Ta diffusion along the coincidence interface of Ru(0001) with Ta-terminated WC-type TaN(0001), matched at 16:13 surface cells, rotated by 13.9°, TaN strained by 2.2% and 2.2% | GGA-PBEsol (remark: the same calculation in r2SCAN missed its lab check; an idealized interface; metastable, as the host can rebuild around the defect) | E<sub>m</sub>(Ta_Ru–V_Ru) along [2-1-10]: 2.64 eV | E<sub>m</sub>(Ta_Ru–V_Ru) along [01-10]: 2.64 eV